Computed values

We ran HSE06 hybrid DFT on the (11-20) face of rhombohedral Cs2Rb2HgBi2 (R-3m) (thickness t = 9.5 Å) and found that its average nearest-neighbor distance is 3.326 Å, its slab thickness between the outermost nuclei is 6.902 Å and its minimum nearest-neighbour distance is 2.752 Å.

We ran HSE06 hybrid DFT on the (001) face of monoclinic FeTeO3F (P21/c) (thickness t = 18.5 Å) (remark: not the ground state) and found that its average nearest-neighbor distance is 1.890 Å, its slab thickness between the outermost nuclei is 16.91 Å and its minimum nearest-neighbour distance is 1.851 Å.

When the (010) surface of Rb2Cd2OSe2 (C2/m) (8.5 Å film) is calculated with HSE06 hybrid DFT, the average nearest-neighbor distance is 2.434 Å, the slab thickness between the outermost nuclei is 6.756 Å and the minimum nearest-neighbour distance is 2.033 Å.

We ran HSE06 hybrid DFT on the (001) face of monoclinic Ba2MgO3 (C2/c) (thickness t = 18.7 Å) and found that its average nearest-neighbor distance is 2.171 Å, its slab thickness between the outermost nuclei is 17.48 Å and its minimum nearest-neighbour distance is 1.932 Å.

We ran r2SCAN meta-GGA on the (11-20) face of rhombohedral AuIn4Sb (R-3m) (thickness t = 9.2 Å) and found that its average nearest-neighbor distance is 2.881 Å, its slab thickness between the outermost nuclei is 7.461 Å and its minimum nearest-neighbour distance is 2.787 Å.

When the (100) surface of Hf6C3N2O (C2/m) (13.7 Å film) is calculated with r2SCAN meta-GGA, the average nearest-neighbor distance is 2.213 Å, the slab thickness between the outermost nuclei is 11.55 Å and the minimum nearest-neighbour distance is 2.124 Å.

When the (110) face of tetragonal Ta8Ru (I4/mmm) (thickness t = 6.9 Å) is calculated with r2SCAN meta-GGA, the average nearest-neighbor distance is 2.761 Å, the slab thickness between the outermost nuclei is 4.527 Å and the minimum nearest-neighbour distance is 2.712 Å.

We ran r2SCAN meta-GGA on the (100) face of tetragonal YRuZn2 (I4/mmm) (thickness t = 4.0 Å) and found that its average nearest-neighbor distance is 2.645 Å, its slab thickness between the outermost nuclei is 3.339 Å and its minimum nearest-neighbour distance is 2.627 Å.